Computed values

When ordered Sc<sub>0.2</sub>Al<sub>0.8</sub>N in #119 (-2.25% uniaxial strain along [100], other dimensions held) is calculated with PET-MAD-S 1.6+D3(BJ) (machine-learned potential), the strain energy per atom is 6.881 meV per atom and the uniaxial stress (+ tensile, − compressive) is -9.037 GPa. We ran vdW-DF-cx on Ba<sub>2</sub>Te<sub>2</sub>SeS in #1 (+2.4% biaxial strain in the (001) plane, other dimensions held) and found that its theoretical energy gap is 0.71 eV.